Simulation summary

With r²SCAN, we obtain for a neutral Ga vacancy (site 4 of 6) in Ga6PAs4Sb (space group Pmm2) (24-atom cell) a mean outward shift of the defect site's first shell of neighbours of -0.091 Å and a largest shift of a host atom of 0.222 Å. With r²SCAN, we obtain for neutral Nb on the Ta site (site 2 of 3) in Ta₅NbMo₆ (space group Immm, No. 71) (24-atom simulation cell) a mean outward shift of the defect site's first shell of neighbours of -0.003 Å and a largest shift of a host atom of 0.009 Å.